Calculated properties

Calculations on a Pb dopant on a Ga site in wurtzite GaN (defect charge of +1) with r2SCAN meta-GGA yield an on-site force constant of Pb (softest direction) of 21.3 eV/Å², an on-site force constant of Pb (intermediate direction) of 22.4 eV/Å² and an on-site force constant of Pb (stiffest direction) of 22.4 eV/Å².